Computed values

We ran AM05 on YAgAl in C2/m (remark: doubtful: it includes the strain energy of another functional's geometry) and found that its formation energy is -0.42 eV/atom. We ran PBEsol on La5CoSn in P4/mmm (-3.6% (001) biaxial strain) (remark: doubtful) and found that its density of states N(E) averaged over approximately EF ± 0.2 eV is 1.161 states/eV per atom. When RaNiCl6 in R-3m is calculated with r2SCAN, the volume per atom is 25.1 Å³/atom. Measurements on InGaO3 (β-Ga2O3 type, C2/m) find a band gap of 3.3 eV (approximate). When InGaO3 in P61 is calculated with HSE06, the theoretical min. direct gap is 3.655 eV.